First-principles data

a layer of atomic H on the stepped Ru(10-15) surface, 9.9 H atoms/nm²
functional: rev-vdW-DF2
remark: this method missed its lab check on pure metals
mean E_ads per H vs. ½ H2(g), negative = exothermic: -0.59 eV

layer of atomic H on the TiN(100) surface, H at a coverage of 9.8 × 10¹⁸ atoms m⁻²
functional: rev-vdW-DF2
remark: this method missed its lab check on pure metals; metastable, as a structure with two adatoms bonded lies lower
mean E_ads per H vs. ½ H2(g), negative = exothermic: 0.37 eV